Task: estimate the optB86b-vdW result for a nanosheet of Na2PdCl6.
Answer: electron affinity 6.06 eV

Q: What does HSE give for the point defect Ag_Pb (6-fold site) in tetragonal Pb3O4 (1 in 12)?
A: The calculated widest gap near the Fermi level is 1.548 eV and the calculated gap between filled and empty levels is 0.000 eV.
Measurements on undoped Pb3O4 (red lead, P42/mbc) find a band gap of 2.25 eV.

Task: estimate the PET-MAD-S 1.6 (machine-learned potential) result for the (1 1 0) face of BaSr4Ca [P4/mmm] (13.3 Å film) (remark: doubtful: the cells may differ in a second way, such as a distortion that only some of them made, so their differences needn't come from the stated change).
Answer: surface energy 0.38 J/m2

Q: What does MS-B86bl give for TaNbCSe2 [P3m1]?
A: The density of states within about 0.2 eV of the Fermi level is 0.192 states/eV per atom.

Task: estimate the N12 result for the (0 1 0) face of Ti2W [P2_1/m] (8.9 Å film) (remark: doubtful: it includes the strain energy of another functional's geometry).
Answer: surface energy 2.35 J/m2

Q: What does r²SCAN+rVV10 give for Cu substituting for Ni (site 2 of 7) in PdNi7Ge4 [Pm] (1 in 14)?
A: The substitution energy is 0.58 eV.

Task: estimate the rVV10 result for a nanosheet of SnI2O6F2 [P2_1] (2 layers) (remark: doubtful).
Answer: electron affinity 4.43 eV

Task: estimate the HSE result for MgAlGaS2Se2 [P1].
Answer: mean distance from Al to its 4 nearest neighbours 2.326 Å

Task: estimate the GGA-PBEsol result for SnGe8C [Cm].
Answer: formation energy 0.24 eV/atom

Task: estimate the r²SCAN result for a neutral Ag-on-Sc antisite (8-fold site) in Sc4PdAg3 [P4/mmm] (32-atom cell).
Answer: density of states within about 0.4 eV of the Fermi level 0.771 states/eV per atom

Task: estimate the MS-PBEl result for the point defect Mo_Hf in ScHfP2 [I4_1/amd] (1 in 8) (remark: doubtful: it includes the strain energy of another functional's geometry).
Answer: substitution energy 2.92 eV

Q: What does GGA-PBEsol give for In4AlAs2Sb3 [Imm2] (remark: without LO-TO splitting)?
A: The highest zone-center phonon is 312 cm-1.

Task: estimate the GGA-PBEsol result for Li4ZrTiO6 [C2].
Answer: formation energy -2.78 eV/atom

Task: estimate the r²SCAN+D3(BJ) result for the point defect Y_La in Mg2LaAg [F-43m] (1 in 8).
Answer: density of states within about 0.4 eV of the Fermi level 0.568 states/eV per atom

Q: What does HSE12s give for the (1 0 0) face of Zr2InAl [I-4m2] (8.3 Å film)?
A: The density of states within about 0.2 eV of the Fermi level is 0.661 states/eV per atom.

Q: What does r²SCAN give for the point defect Se_N (next to 1 Al, 2 Ga and 1 Sc) in ScGa2AlN4 [Amm2] (1 in 16)?
A: The lattice constant a is 3.276 Å, the lattice constant b is 6.636 Å, the lattice constant c is 9.199 Å, the mean distance from the doped site to its 4 nearest neighbours is 2.406 Å and the change in volume per atom is 5.066 %.

Task: estimate the GAM result for the point defect Rh_Nb (8-fold site) in γ-Nb5Si3 (1 in 20).
Answer: density of states within about 0.4 eV of the Fermi level 0.739 states/eV per atom

Q: What does BLYP+D3(BJ) give for the (0 1 0) face of CaAs2 [P2_1/m] (3.8 Å film)?
A: The work function is 3.52 eV.

Task: estimate the r²SCAN+rVV10 result for the point defect Cd_Pb in Ba3ScPb2O9 [P-3m1] (1 in 4).
Answer: density of states within about 0.4 eV of the Fermi level 0.684 states/eV per atom

Q: What does HSE give for the (11-20) face of Ru2RhCoAl4 [R3m] (6.2 Å film)?
A: The density of states within about 0.2 eV of the Fermi level is 0.342 states/eV per atom.

Task: estimate the HSE result for the (1 0 1) face of BaLa4 [I4/mmm] (7.3 Å film).
Answer: calculated band gap 0.00 eV

Q: What does r²SCAN give for the neutral point defect V_Mg (6-fold site) in Mg2GaAl3O8 [R3m] (56-atom cell)?
A: The mean outward shift of the defect site's first shell of neighbours is 0.047 Å and the largest shift of a host atom is 0.069 Å.

Q: What does GGA-PBEsol give for the point defect S_O (next to 2 Sb) in Ba3AlSb2O9 [P-3m1] (1 in 18)?
A: The substitution energy is 3.75 eV.

Task: estimate the rVV10 result for a nanosheet of ZrF4 [Ccce] (1 layer).
Answer: calculated band gap 5.51 eV